GGA-PBE run on monoclinic ordered GeS0.5Te0.5 [Cm], antimony substituting for germanium (site 1 of 2), 1 out of 18 finished: calculated highest occupied to lowest unoccupied eigenvalue gap = 0.000 eV
GGA-PBEsol run on wurtzite CdO, (11-20) surface, 7.3 Å thick finished: electron affinity χ = 5.27 eV